cubic Y2O3 (space group Ia-3), titanium substituting for yttrium, on the Y site with 6 O neighbours at a mean 2.28 Å, net spin 0 μB at charge +1 and 1 μB at charge 0 by HSE06 hybrid DFT (remark: such energies were too low in their lab check) → vertical emission energy if radiative (electron capture at charge +1) 0.75 eV, vertical photoionization energy (electron release from charge 0) 3.26 eV
HBr* → Br* + H* on Si-terminated tetragonal WSi2(112) with 6.4 Br/nm² precoverage, 1.24 nm² cell by rev-vdW-DF2 (remark: the layer has a lower arrangement that the search missed; the surface itself rearranges) → Br-H distance in the transition state (breaking bond) 1.70 Å, magnitude of the transition state's imaginary frequency (rigid slab) 642 cm-1, net Bader charge on the adsorbate in the transition state -0.30 e, zero-point correction to the forward barrier -0.10 eV
amorphous mixed oxide of indium, gallium and zinc in the atomic proportions 2:3:1, O atom (bonded to 1 In and 2 Ga; 2.38 Å from the defect) at an O vacancy (charge 0; the missing O was bonded to 2 In, 1 Ga and 1 Zn; nearest metals Zn at 1.4 Å, In at 1.8 Å, In at 2.3 Å, Ga at 2.7 Å and Ga at 3.8 Å) by r2SCAN meta-GGA (remark: such values missed their lab check; a learned potential made the glass) → quadrupole coupling C_Q of ¹⁷O 5.68 MHz, field-gradient asymmetry η 0.58
gas-phase ligand exchange Cu(acac)2 + Si2H6 → CuH(acac) + CH3C(O)CHC(CH3)OSiH2SiH3, acac: acetylacetonate by ωB97M-V//ωB97X-D3(BJ) (remark: not checked against measurements; the saddle lies below the separated products; a lower saddle may exist) → activation enthalpy at 298 K (from separated reactants, doublet path) 79.1 kJ/mol
4H-SiC (space group P63mc), B on C's site next to interstitial H, on the quasi-cubic site of C, net spin 1 μB at charge -1 and 0 μB at charge -2 by r2SCAN meta-GGA (remark: one charge is never the lowest (negative U); the pair isn't bound at some charges; such energies were too low in their lab check) → vertical photoionization energy (electron release from charge -2) 1.58 eV, vertical emission energy if radiative (hole capture at charge -2) 1.03 eV
a-SiO2 surface at a coverage of 4.1 OH/nm², band of the umbrella of CH3 bonded to O (one mode per cell) at the reacting site after the step O-H* + SiMe3(OMe) → O-SiMe2(OMe)* + CH4, 1.5 nm² cell by DFT (PBEsol) (remark: not checked against measurements; one small patch, and a learned potential made the glass; the product may have lower forms) → infrared intensity (per cell, field normal to the surface) 0.2 km/mol
anatase TiO2 (space group I4_1/amd), cobalt substituting for titanium, charge +2, spin 3/2, about C1 symmetry, nucleus: O with 1 Co at 1.76 Å and 2 Ti at 2.02 to 2.08 Å, 1.76 Å from the atom with the most spin by r2SCAN on HSE06 geometries (remark: a lower, rearranged state exists; in a test radical the isotropic part was over 25% off the all-electron value) → isotropic ¹⁷O hyperfine coupling a -9.96 MHz, axial ¹⁷O hyperfine coupling b (A∥ = a + 2b) -13.8 MHz
polar orthorhombic (Pca21) ZrO2 with S on 1.56% of the anion sites, stress-free, Zr32O63S cell, single domain, axis 1 the long one and 3 along the polarization as counted from fluorite by HSE06 hybrid DFT (remark: not checked against measurements) → elastic constant C44 86 GPa, elastic constant C55 82 GPa, elastic constant C66 119 GPa
hydroxylated In2O3 (bixbyite) (111), 3.4 bridging OH/nm^2, reaction O-InMe2* + H2O2 → O-InMe(OMe)* + H2O (oxidant's insertion; following O-H* + InMe3 → O-InMe2* + CH4; the grafted In is bonded to one O and one OH of the surface), 1.78 nm² cell by RPBE//r2SCAN+rVV10 (remark: not checked against measurements; other bonds change too) → reaction energy (from the separated reactants to the separated products) -2.58 eV, reaction energy (from the separated reactants to the adsorbed products, before desorption) -3.02 eV, desorption energy of the gaseous product 0.44 eV
pristine p(2×2)-reconstructed Ge(100) with buckled dimers, C atom (in C4H10AlO; bonded to 3 H and Al) of the adsorbed product of the step AlMe2(OiPr) → AlMe(OiPr)* + Me*, coverage 0.78 per nm² by r2SCAN ΔSCF on r2SCAN+rVV10 geometries (remark: not checked against measurements; the product may have lower forms) → core-level C 1s binding-energy shift (relative to C bonded to 3 H and Al in gaseous AlMe2(OiPr)) -0.99 eV, initial-state part of the C 1s shift (relative to C bonded to 3 H and Al in gaseous AlMe2(OiPr)) 1.06 eV, final-state (screening) part of the C 1s shift (relative to C bonded to 3 H and Al in gaseous AlMe2(OiPr)) -2.05 eV
transfer of one hydrogen atom from SiH2Cl2* to the surface, leaving SiHCl2*, on NiSi(111) (Ni/Si-terminated, 1.7 preadsorbed CH2CHCH2/nm²), 1.16 nm² cell by rev-vdW-DF2 (remark: not checked against measurements) → reaction energy (each species adsorbed separately) -1.30 eV
gas-phase reaction of Ir(CH2CHCH2)(CO)3 with HI giving the oxidative-addition product IrH(CH2CHCH2)I(CO)3 by ωB97M-V//ωB97X-D3(BJ) → Eckart tunneling factor at the highest transition state (100 °C) 1, Eckart tunneling factor at the highest transition state (200 °C) 1, Eckart tunneling factor at the highest transition state (300 °C) 1, Eckart tunneling factor at the highest transition state (400 °C) 1
Cl_i near the a-HfO2/a-InGaZn4O7 interface, 3.2 Å into the amorphous InGaZn4O7 from interface 2, bonded to 3 Hf + 1 In + 1 Zn at charge +3, bonded to 2 Zn at charge -1 by HSE06 hybrid DFT (remark: one site in one model; shallow levels aren't counted; includes a wider rearrangement of the stack; its depth differs with its charge) → stable charge with the Fermi level at the VBM of amorphous InGaZn4O7 3 e, stable charge with the Fermi level at the CBM of amorphous InGaZn4O7 -1 e
reaction Rh(cod)(Cp)* + O* → Rh(cyclo[CH2CH2CHCHCH2CHCHCH])(Cp)* + OH* on Rh(211) precovered with 7.9 O per nm², 1.78 nm² cell, cod: 1,5-cyclooctadiene by harmonic transition-state theory on r2SCAN+rVV10//rev-vdW-DF2 (remark: the same calculation in rev-vdW-DF2 missed its lab check on clean surfaces' barriers; the surface itself rearranges; the layer rearranges into a higher form than its reference, and a lower one may exist; an adsorbate's ring lies on the surface, and has nearly left its metal; the barrier may be too high, as the path starts above the reactants' lowest state; the slab's lower magnetic state isn't used; may be too fast, as any rise to the separated fragments isn't counted) → log10 of the forward rate constant in s⁻¹ (200 °C, per site at unit coverages) -2.1, log10 of the forward rate constant in s⁻¹ (300 °C, per site at unit coverages) 1.0, log10 of the forward rate constant in s⁻¹ (400 °C, per site at unit coverages) 3.1
TiN(111), with a full layer of NH in the places of the next N, surface N atom (bonded to 3 Ti, and to In of the adsorbate; level with the adsorbate-free surface's top heavy atom) beside the adsorbed product of the step N-H* + InMe3 → N-InMe2* + CH4, coverage 1.08 per nm² by RPBE ΔSCF on r2SCAN+rVV10 geometries (remark: its lab check passed, but had no case like this; an idealized termination; the product may have lower forms) → core-level N 1s binding energy (from the Fermi level, calibrated to one measured line) 396.02 eV, core-level N 1s binding-energy shift (relative to the substrate's own line) -1.20 eV
m-HfO2, complex of indium substituting for hafnium and an interstitial hydrogen atom, charge -1, spin 1/2, about C1 symmetry, nucleus: O with 4 Hf at 2.12 to 2.28 Å, 2.14 Å from the atom with the most spin by HSE06 hybrid DFT (remark: this charge is never the stable one; the sign means little, as η is near 1) → quadrupole coupling eQVzz/h of ¹⁷O -0.36 MHz, field-gradient asymmetry η 0.90
amorphous mixed oxide of indium, gallium and zinc in the atomic proportions 1:3:2, Zn atom (bonded to 5 O; to 4 O without the defect; 3.65 Å from the defect) at interstitial H (charge -1; as a hydroxyl; nearest metals Ga at 2.3 Å, Zn at 2.4 Å, Zn at 2.7 Å, In at 2.8 Å and Ga at 2.8 Å) by LAK on r2SCAN geometries (remark: such values missed their lab check; a learned potential made the glass; metals trap two of the electrons, and in HSE06 such forms are almost never as stable as charge +1; includes a lasting rearrangement of the glass) → quadrupole coupling C_Q of ⁶⁷Zn -26.2 MHz
RuF5 adsorbed on Ru/Si-terminated CsCl-type RuSi(110) precovered with 3.1 N(CH3)2 per nm², 0.97 nm² cell by rev-vdW-DF2 (remark: an adsorbed state may be short-lived) → shortest bond from adsorbate Ru to surface Si 2.31 Å, shortest bond from adsorbate Ru to surface Ru 2.77 Å, shortest bond from adsorbate F to surface Ru 2.19 Å, shortest bond from adsorbate F to surface Si 1.77 Å, longest Ru-F bond length within the adsorbate 2.22 Å
the reaction HfCp2(NH)* → HfCp(NH)* + (Cp)* on Hf/N-terminated HfN(100) by harmonic transition-state theory on optB88-vdW//rev-vdW-DF2 (remark: the same calculation in rev-vdW-DF2 missed its lab check on barriers; an adsorbate's ring lies on the surface, and has nearly left its metal) → log10 of the forward rate constant in s⁻¹ (200 °C) 11.1, log10 of the forward rate constant in s⁻¹ (300 °C) 11.5, log10 of the forward rate constant in s⁻¹ (400 °C) 11.8
Ru(10-11)-adsorbed BH2N(C(CH3)(NCH3))(CH3) by RPBE//rev-vdW-DF2 (remark: the same calculation in rev-vdW-DF2 missed its lab check on binding energies; a lower, chelated state may have been missed) → harmonic free energy of adsorption at 10 Pa (200 °C) -0.14 eV, harmonic free energy of adsorption at 10 Pa (300 °C) 0.19 eV
BN, B PKA, hexagonal BN structure, bonded to 3 N, 192-atom cell at 0 K, at r2SCAN+rVV10's lattice, kicked about 3° off [11-20], 33° from pointing at a bonded neighbour, on a line that passes 0.1 Å from the B atom 2.5 Å ahead, one trajectory after a recoil of 81 eV by r2SCAN molecular dynamics → potential energy over the perfect crystal's (at 22.48 fs) 54.26 eV, potential energy over the perfect crystal's (at 34.98 fs) 49.76 eV, potential energy over the perfect crystal's (at 51.52 fs) 48.87 eV, potential energy over the perfect crystal's (at 76.46 fs) 40.27 eV, potential energy over the perfect crystal's (at 114.05 fs) 34.95 eV, potential energy over the perfect crystal's (at 170.71 fs) 25.97 eV
OOH(ads) on CH2CHCH2-precovered Ir(111) with a CH2CHCH2 areal density of 2.9 × 10^14 cm⁻², 1.03 nm² cell by RPBE//rev-vdW-DF2 (remark: the same calculation in rev-vdW-DF2 missed its lab check on clean surfaces; an adsorbed state may be short-lived) → formation energy (against H2O(g) and H2(g)) 4.04 eV
ScF3(100) at its fivefold site, ligand transfer F* + HBr → Br* + HF, which hands Br to a top Sc atom (originally bonded to 5 F), 1.62 nm² cell by ωB97M-V//r2SCAN+rVV10 (remark: r2SCAN+rVV10 missed its lab check on barriers; a higher saddle may lie on the way; a lower path may exist; a more strongly bound state lies off this path; the saddle covers only a later part of the step; the saddle may be that of another motion) → overall barrier (largest rise from any state to a later one, desorption included) 0.81 eV
amorphous mixed oxide of indium, gallium and zinc in the atomic proportions 3:2:1, H atom (neighbours In at 1.76 Å (which has 4 O), In at 2.23 Å (5 O); nearest O at 2.57 and 2.59 Å) at interstitial H (charge -1; as H on metal; nearest metals In at 1.8 Å, In at 2.2 Å, Ga at 3.0 Å, Zn at 3.6 Å and In at 3.7 Å) by LAK on r2SCAN geometries (remark: such values missed their lab check, which had only other elements; a learned potential made the glass; usually not the lowest form at this charge; includes a lasting rearrangement of the glass) → quadrupole coupling C_Q of ²H 0.071 MHz, field-gradient asymmetry η 0.09